Calculated properties

CaZrPbO5 (space group P-1) (+1.2% uniaxial strain along [100]) was studied in r2SCAN meta-GGA (remark: without LO-TO splitting), where its highest optical phonon frequency at Γ equals 701 cm-1.
In3As2Sb (space group P3m1) was studied in DFT (PBEsol) (remark: without LO-TO splitting), where its highest optical phonon frequency at Γ equals 207 cm-1.
Nb2MoRu9 (space group P-3m1) was studied in DFT (PBEsol) (remark: without LO-TO splitting), where its highest optical phonon frequency at Γ equals 227 cm-1.
Within DFT (PBEsol), MnAg2 (space group P4/nmm) (remark: not the ground state; without LO-TO splitting) is found to have a highest optical phonon frequency at Γ of 270 cm-1.
Within PET-OMAD-S (machine-learned potential), YPtAu2 (space group P4/mmm) (remark: without LO-TO splitting) is found to have a highest optical phonon frequency at Γ of 183 cm-1.
Within HSE03, Mn2PdGe (space group P4/mmm) (remark: without LO-TO splitting) is found to have a highest optical phonon frequency at Γ of 228 cm-1.
Cs2InSb (space group Amm2) was studied in DFT (PBEsol) (remark: without LO-TO splitting), where its highest optical phonon frequency at Γ equals 144 cm-1.
L12 Pd3Sn ((111)-plane biaxial strain: +1.5%, cell clamped out of plane) was studied in PET-OMAD-S (machine-learned potential) (remark: without LO-TO splitting), where its highest optical phonon frequency at Γ equals 190 cm-1.
Within DFT-LDA, AsP (space group P-3m1) (at 6 GPa) (remark: without LO-TO splitting) is found to have a highest optical phonon frequency at Γ of 426 cm-1.
Within r2SCAN meta-GGA, Au3NbSe2Te2 (space group Cmm2) (remark: without LO-TO splitting) is found to have a highest optical phonon frequency at Γ of 274 cm-1.
Nb6RuAlC4 (space group P-6m2) was studied in DFT (PBEsol) (remark: without LO-TO splitting), where its highest optical phonon frequency at Γ equals 631 cm-1.
Ca2OsO6 (space group P-3) was studied in DFT (PBEsol) (remark: without LO-TO splitting), where its highest optical phonon frequency at Γ equals 805 cm-1.
Ti2HgCl4 (space group C2/m) was studied in rVV10 (remark: without LO-TO splitting), where its highest optical phonon frequency at Γ equals 382 cm-1.
MgZn2S2Se (space group I-4m2) (shear strain of +0.75% between the [110] and [001] directions) was studied in DFT (PBEsol) (remark: without LO-TO splitting), where its highest optical phonon frequency at Γ equals 363 cm-1.
Within r2SCAN meta-GGA, ScGaAlN3 (space group P3m1) (-1% uniaxial strain along [1-100]) (remark: without LO-TO splitting) is found to have a highest optical phonon frequency at Γ of 730 cm-1.
Pb2OSe (space group I-42d) was studied in r2SCAN meta-GGA (remark: without LO-TO splitting), where its highest optical phonon frequency at Γ equals 284 cm-1.